NH2- and H-passivated Si(100)-2×1 with one of each per dimer, lined up on opposite sides of the dimer row, reaction N-H* + ZrCl4 → N-ZrCl3* + HCl (first ligand exchange), computational cell spanning 1.18 nm^2; transition-state theory on RPBE//r2SCAN+rVV10 (remark: r2SCAN+rVV10 missed its lab check on barriers; a higher saddle may lie on the way; the products lie above the transition state); log10 of the rate of crossing the barrier in s⁻¹ (from the gas at 1 Torr, per free site, 400 °C) -4.4; log10 of the rate constant of crossing the barrier in s⁻¹ (from the adsorbed state, 100 °C) 3.0; log10 of the rate constant of crossing the barrier in s⁻¹ (from the adsorbed state, 200 °C) 5.0; log10 of the rate constant of crossing the barrier in s⁻¹ (from the adsorbed state, 300 °C) 6.2; log10 of the rate constant of crossing the barrier in s⁻¹ (from the adsorbed state, 400 °C) 7.1
otherwise H-terminated Si(001)-(2×1), reaction SiHCl3(g) → SiHCl2* + Cl* (dissociative adsorption) at neighbouring atoms of two dimers in one row (bare Ge and bare Ge), 2.36 nm² simulation cell; transition-state theory on HSE06-D3(BJ)//r2SCAN+rVV10 (remark: r2SCAN+rVV10 missed its lab check on barriers); log10 of the rate of crossing the barrier in s⁻¹ (from the gas at 1 Torr, per free site, 400 °C) 2.9; log10 of the rate of crossing the barrier in s⁻¹ (from the gas at 1 Torr, per free site, 600 °C) 2.6; log10 of the rate of crossing the barrier in s⁻¹ (from the gas at 1 Torr, per free site, 800 °C) 2.4; log10 of the rate of crossing the barrier in s⁻¹ (from the gas at 1 Torr, per free site, 1000 °C) 2.4; log10 of the rate constant of crossing the barrier in s⁻¹ (from the adsorbed state, 400 °C) 9.9; log10 of the rate constant of crossing the barrier in s⁻¹ (from the adsorbed state, 600 °C) 10.3
AlN(10-10) with all outermost Al and N atoms singly capped by F and H respectively, etch step *AlF + *NH + HF(g) → *AlF-F + *NH-H (HF splitting its H-F bond over AlF and NH), lateral cell size: 0.93 nm²; transition-state theory on RPBE//r2SCAN+rVV10 (remark: not checked against measurements); log10 of the rate of crossing the barrier in s⁻¹ (from the gas at 1 Torr, per free site, 25 °C) -27.2; log10 of the rate of crossing the barrier in s⁻¹ (from the gas at 1 Torr, per free site, 250 °C) -14.6; log10 of the rate of crossing the barrier in s⁻¹ (from the gas at 1 Torr, per free site, 600 °C) -7.8; log10 of the rate constant of crossing the barrier in s⁻¹ (from the adsorbed state, 25 °C) -19.3
amorphous SiO2 with an areal fluorine density of 4.1 atoms/nm², etch step (*O)2SiF2 + CF3(g) → (*O)SiF2(CF3) + *O• (CF3• breaking the Si-O back bond, from the Si side), initial bond lengths of one Si at the site: Si–F 1.56, 1.58 Å and Si–O 1.60, 1.61 Å, 1.61 Å bond cleaved, 1.45 nm² cell; transition-state theory on rev-vdW-DF2//r2SCAN+rVV10 (remark: r2SCAN+rVV10 missed its lab check on barriers; a lower path may exist; one patch of a glass that a learned potential made; one site of one small amorphous model; semilocal DFT tends to lower or remove radicals' barriers; the surface is metastable, as it has a lower form); log10 of the rate of crossing the barrier in s⁻¹ (from the gas at 1 Torr, per free site, 25 °C) -38.9; log10 of the rate of crossing the barrier in s⁻¹ (from the gas at 1 Torr, per free site, 250 °C) -21.5; log10 of the rate of crossing the barrier in s⁻¹ (from the gas at 1 Torr, per free site, 600 °C) -12.0; log10 of the rate constant of crossing the barrier in s⁻¹ (from the adsorbed state, 25 °C) -29.5
adsorbate-free Ge(001)-(2×1) strained biaxially by −3.0% in the surface plane, reaction Ge2H6(g) → GeH3* + GeH3* (dissociative adsorption; the two halves go to facing atoms of two dimer rows) at whichever two nearby dimer atoms give the lowest path (bare Ge and bare Ge), 2.41 nm² simulation cell; transition-state theory on HSE06-D3(BJ)//r2SCAN+rVV10 (remark: r2SCAN+rVV10 missed its lab check on barriers); log10 of the rate of crossing the barrier in s⁻¹ (from the gas at 1 Torr, per free site, 300 °C) 2.4; log10 of the rate of crossing the barrier in s⁻¹ (from the gas at 1 Torr, per free site, 400 °C) 2.3; log10 of the rate of crossing the barrier in s⁻¹ (from the gas at 1 Torr, per free site, 500 °C) 2.2; log10 of the rate constant of crossing the barrier in s⁻¹ (from the adsorbed state, 300 °C) 6.8; log10 of the rate constant of crossing the barrier in s⁻¹ (from the adsorbed state, 400 °C) 7.6; log10 of the rate constant of crossing the barrier in s⁻¹ (from the adsorbed state, 500 °C) 8.2
H-terminated 4H-SiC(0001) with bilayer steps, reaction SiHCl(g) + H* → SiH2Cl* (insertion in a surface bond) at a surface C atom at a step's edge, 2.62 nm² simulation cell; transition-state theory on ωB97M-V//r2SCAN+rVV10 with a CCSD(T) cluster correction (remark: not checked against measurements); log10 of the rate of crossing the barrier in s⁻¹ (from the gas at 1 Torr, per free site, 1100 °C) -2.0; log10 of the rate of crossing the barrier in s⁻¹ (from the gas at 1 Torr, per free site, 1350 °C) -1.3; log10 of the rate of crossing the barrier in s⁻¹ (from the gas at 1 Torr, per free site, 1600 °C) -0.7; log10 of the rate constant of crossing the barrier in s⁻¹ (from the adsorbed state, 1100 °C) 7.0; log10 of the rate constant of crossing the barrier in s⁻¹ (from the adsorbed state, 1350 °C) 7.9; log10 of the rate constant of crossing the barrier in s⁻¹ (from the adsorbed state, 1600 °C) 8.6
otherwise H-covered Si0.75Ge0.25(001)-2×1, reaction SiHCl3(g) → SiHCl2* + Cl* (dissociative adsorption) at the two atoms of one dimer (bare Si and bare Si), 2.41 nm² cell; transition-state theory on HSE06-D3(BJ)//r2SCAN+rVV10 (remark: r2SCAN+rVV10 missed its lab check on barriers; one random arrangement of the alloy); log10 of the rate of crossing the barrier in s⁻¹ (from the gas at 1 Torr, per free site, 400 °C) 3.3; log10 of the rate of crossing the barrier in s⁻¹ (from the gas at 1 Torr, per free site, 600 °C) 2.9; log10 of the rate of crossing the barrier in s⁻¹ (from the gas at 1 Torr, per free site, 800 °C) 2.6; log10 of the rate of crossing the barrier in s⁻¹ (from the gas at 1 Torr, per free site, 1000 °C) 2.5; log10 of the rate constant of crossing the barrier in s⁻¹ (from the adsorbed state, 400 °C) 10.7; log10 of the rate constant of crossing the barrier in s⁻¹ (from the adsorbed state, 600 °C) 11.0
β-Si3N4(0001) with 6.0 NH2 and 6.0 NH per nm², etch step (*N)2SiF2 + CH2F2(g) → (*N)SiF3 + *N(CH2F) (CH2F2 breaking the Si-N back bond; once the site has reacted with 1 HF; the site also has a dative bond to *NH2), 1.50 nm² cell; transition-state theory on r2SCAN+rVV10 (remark: this method missed its lab check on barriers); log10 of the rate of crossing the barrier in s⁻¹ (from the gas at 1 Torr, per free site, 25 °C) -39.1; log10 of the rate of crossing the barrier in s⁻¹ (from the gas at 1 Torr, per free site, 250 °C) -22.0; log10 of the rate of crossing the barrier in s⁻¹ (from the gas at 1 Torr, per free site, 600 °C) -12.6; log10 of the rate constant of crossing the barrier in s⁻¹ (from the adsorbed state, 25 °C) -34.7; log10 of the rate constant of crossing the barrier in s⁻¹ (from the adsorbed state, 250 °C) -15.1; log10 of the rate constant of crossing the barrier in s⁻¹ (from the adsorbed state, 600 °C) -4.7
clean Ge(001)-(2×1) surface, reaction SiH3CH3(g) → SiH2CH3* + H* (dissociative adsorption; SiH2CH3 goes to the Sn atom and H to the Ge atom) at neighbouring atoms of two dimers in one row (bare Ge and bare Sn), 2.56 nm² simulation cell; transition-state theory on r2SCAN+rVV10 (remark: this method missed its lab check on barriers); log10 of the rate of crossing the barrier in s⁻¹ (from the gas at 1 Torr, per free site, 300 °C) -0.6; log10 of the rate of crossing the barrier in s⁻¹ (from the gas at 1 Torr, per free site, 400 °C) -0.2; log10 of the rate of crossing the barrier in s⁻¹ (from the gas at 1 Torr, per free site, 500 °C) 0.1; log10 of the rate constant of crossing the barrier in s⁻¹ (from the adsorbed state, 300 °C) 6.2; log10 of the rate constant of crossing the barrier in s⁻¹ (from the adsorbed state, 400 °C) 7.1; log10 of the rate constant of crossing the barrier in s⁻¹ (from the adsorbed state, 500 °C) 7.8